First-principles data

Compound	Symmetry	Functional	Remark	Hole effective mass (harmonic mean over directions) [m_e]
ScTaO4	P21	rev-vdW-DF2	doubtful	2.892